Calculated properties

| compound | symmetry | method | remark | enthalpy of mixing ΔH_mix from the F-43m end members MgScCu4 and MgScAg4 [meV atom⁻¹] |
|---|---|---|---|---|
| MgScCu3Ag | R3m | DFT-LDA | doubtful: it includes the strain energy of another functional's geometry | 24.70 |